r2SCAN+rVV10//rev-vdW-DF2 gives the reaction RhCl(PF3)2* → Rh(PF3)2* + Cl* on Rh(211) precovered with 7.9 CH3 per nm² (1.78 nm² cell) (remark: the same calculation in rev-vdW-DF2 missed its lab check on clean surfaces' barriers; the layer rearranges into a higher form than its reference, and a lower one may exist; a pose with a barely broken bond is lower; an adsorbed state may be short-lived; the barrier may be too high, as the path starts above the reactants' lowest state; the saddle has no imaginary mode on a rigid slab; the search may have missed a lower arrangement of the layer; the slab's lower magnetic state isn't used) a barrier height from the adsorbed reactant to the transition state of 0.66 eV.
optB88-vdW//rev-vdW-DF2 gives the reaction Ir(MeCp)(chd)* → Ir(cyclo[CH2CHCHCHCHCH])(MeCp)* + H* on Ir(211) precovered with 7.7 CO per nm² (1.82 nm² cell, chd: 1,3-cyclohexadiene) (remark: the same calculation in rev-vdW-DF2 missed its lab check on clean surfaces' barriers; an adsorbate's ring lies on the surface, and has nearly left its metal) a barrier height from the adsorbed reactant to the transition state of 0.07 eV.
RPBE//rev-vdW-DF2 predicts that the dissociation of adsorbed CH₃CH₂I into adsorbed C₂H₅ and I on CH₂CHCH₂-precovered Mo(110) (2.7 CH₂CHCH₂ per nm²) (1.12 nm² cell) has a barrier height from the adsorbed reactant to the transition state of 0.37 eV, an Ea of the reverse step, with the products adsorbed apart as the reference of 1.88 eV and a ΔEa,app (covered − clean), with gas-phase reference states of 0.47 eV.
optB88-vdW//rev-vdW-DF2 predicts that the reaction CH3OH* → CH3* + OH* on Ru(10-15) precovered with 1.2 dmbd per nm² (1.69 nm² cell, dmbd: 2,3-dimethylbutadiene) (remark: the same calculation in rev-vdW-DF2 missed its lab check on clean surfaces' barriers) has a barrier height from the adsorbed reactant to the transition state of 1.31 eV, an Ea of the reverse step, with the products adsorbed apart as the reference of 2.75 eV and an apparent activation barrier, referenced to the gas-phase reactant of 0.32 eV.